Calculated properties

δ-Ni₅Ga₃ by BEEF-vdW => N(E) within ~0.4 eV of EF 0.463 states/eV per atom
Ni6 Ta1 Zn1 (P-6m2), substitutional Au on the Zn site, substituted fraction x = 1/6 by HISS => N(E) within ~0.4 eV of EF 0.290 states/eV per atom
Ag1 Fe2 S3 (Cmce), substitutional Cd on the Ag site, substituted fraction x = 1/4 by vdW-DF => N(E) within ~0.4 eV of EF 0.782 states/eV per atom
Ba4 I2 Pd1 Se1 (P2/m) by DFT-r2SCAN => N(E) within ~0.4 eV of EF 0.686 states/eV per atom
AgCu4In (F-43m), neutral In vacancy, 24-atom cell by TASK => N(E) within ~0.4 eV of EF 0.302 states/eV per atom
Ge2SbSe3 (P21/m) by r2SCAN+rVV10 => N(E) within ~0.4 eV of EF 0.204 states/eV per atom
Ga8Al4AsPSb10 (Cm) by DFT-PBEsol => N(E) within ~0.4 eV of EF 0.061 states/eV per atom, energy of mixing ΔE_mix (reference states: Ga₄Al₂AsSb₅ and Ga₄Al₂PSb₅, both in space group P3m1) -0.415 meV per atom
Hf4 Pd1 Sb1 Ti2 (Pm) by DFT-r2SCAN => N(E) within ~0.4 eV of EF 0.953 states/eV per atom, shear modulus (VRH average) 59.06 GPa, E_Hill 153.2 GPa, energy of mixing ΔE_mix (reference states: Ti₆PdSb and Hf₆PdSb, both in space group Pm-3) 18.93 meV per atom, Poisson's ratio (Hill) 0.297, longitudinal acoustic velocity (polycrystalline average) 4.290 km s⁻¹
Au1 Fe1 Sc2 (P4/mmm), neutral antisite Au on the Fe sublattice, 32-atom host supercell by DFT-r2SCAN => N(E) within ~0.4 eV of EF 0.542 states/eV per atom
Ti2Ir6B (Fm-3m), Nb substituting for Ti, 1 in 8 by optB88-vdW => N(E) within ~0.4 eV of EF 0.437 states/eV per atom
ScO (scandium monoxide) (P6₃/mmc), substitutional N on the O site, substituted fraction x = 1/18 by DFT-PBEsol => N(E) within ~0.4 eV of EF 0.305 states/eV per atom
MnAl6 (Cmcm), Cr substituting for Mn, 1 in 4 by HISS => N(E) within ~0.4 eV of EF 0.203 states/eV per atom
LiIrPb2O6 (R3), In substituting for Pb (site 2 of 2), 1 in 8 by vdW-DF-C09 => N(E) within ~0.4 eV of EF 0.382 states/eV per atom
Mo1 Se8 Ta2 W1 (P1), neutral Ta vacancy defect (site 1 of 2), 24-atom host supercell by rVV10 => N(E) within ~0.4 eV of EF 0.467 states/eV per atom
Al3 Ca2 Ir2 (C2/m) by DFT-r2SCAN => N(E) within ~0.4 eV of EF 0.442 states/eV per atom
Pt1 S6 Sn1 V1 (Cm), neutral interstitial vanadium, 27-atom host supercell by rVV10 => N(E) within ~0.4 eV of EF 0.381 states/eV per atom, spin polarization P close to the Fermi level 67.12 %, net magnetic moment of the simulation cell (spin only) 7.999 Bohr magnetons, largest on-site spin moment 1.742 Bohr magnetons
NiAs-type scandium monotelluride (P6₃/mmc) by DFT-r2SCAN => N(E) within ~0.4 eV of EF 0.755 states/eV per atom
Mo3 Se2 Te6 Ti1 (P3m1), substitutional P on the Te site (site 1 of 6), substituted fraction x = 1/18 by DFT-HSE06 => N(E) within ~0.4 eV of EF 0.191 states/eV per atom
Mo6 Nb1 W1 (P4/mmm) by DFT-HSE06 => N(E) within ~0.4 eV of EF 0.386 states/eV per atom
P2 Rh2 Sr1 (I4/mmm), neutral antisite P on the Rh sublattice, 25-atom host supercell by r2SCAN-L => N(E) within ~0.4 eV of EF 0.493 states/eV per atom
As2 Co1 Pd2 Rh1 (P-4m2), substitutional Fe on the Pd site, substituted fraction x = 1/8 by DFT-r2SCAN (remark: doubtful: the run may have ended in a false, metastable or unconverged electronic or spin state) => N(E) within ~0.4 eV of EF 0.357 states/eV per atom, spin polarization P close to the Fermi level -26.17 %, net magnetic moment of the simulation cell (spin only) 2.685 Bohr magnetons, largest on-site spin moment 3.012 Bohr magnetons
Cs2PdCuCl6 (I4/mmm), neutral Cs interstitial, 30-atom cell by DFT-HSE06 => N(E) within ~0.4 eV of EF 0.101 states/eV per atom
Sb1 Sc4 Te3 (Pmm2) by HISS => N(E) within ~0.4 eV of EF 0.395 states/eV per atom
Ag1 Ca1 Si2 Zn1 (I-4m2) by DFT-HSE06 => N(E) within ~0.4 eV of EF 0.161 states/eV per atom
Ga1 Ge1 Mn1 (P4/nmm), substitutional Ag on the Mn site, substituted fraction x = 1/8 by DFT-r2SCAN => N(E) within ~0.4 eV of EF 0.400 states/eV per atom, spin polarization P close to the Fermi level -25.05 %, largest on-site spin moment 3.509 Bohr magnetons
Hf4 In1 N3 (P6₃/mmc), substitutional P on the N site (site 2 of 2), substituted fraction x = 1/18 by r2SCAN+D3(BJ)-ATM => N(E) within ~0.4 eV of EF 0.234 states/eV per atom
Y4P3Sb (Cmmm) by MS-B86bl => N(E) within ~0.4 eV of EF 0.121 states/eV per atom
Ca4 Pd3 Rh1 (P4/mmm), neutral antisite Rh on the Pd sublattice (site 2 of 3), 32-atom host supercell by DFT-HSE06 => N(E) within ~0.4 eV of EF 0.313 states/eV per atom
Ga1 Hf2 Mn3 (P6₃/mmc) by r2SCAN+rVV10 => N(E) within ~0.4 eV of EF 0.824 states/eV per atom
Sc5 Si2 Te1 (Fmmm), substitutional Se on the Te site, substituted fraction x = 1/4 by DFT-r2SCAN => N(E) within ~0.4 eV of EF 1.149 states/eV per atom
Y3Co7Ni2 (C2/m), neutral Y-on-Ni antisite, 36-atom cell by DFT-PBEsol (remark: doubtful: it relaxed to a cell whose proportions differ from the given one's by over 8%) => N(E) within ~0.4 eV of EF 1.216 states/eV per atom, spin polarization P close to the Fermi level -40.57 %, net magnetic moment of the simulation cell (spin only) 19.11 Bohr magnetons, largest on-site spin moment 1.083 Bohr magnetons
Mo2 Te8 Ti1 W1 (P-6m2) by r2SCAN+SOC => N(E) within ~0.4 eV of EF 0.236 states/eV per atom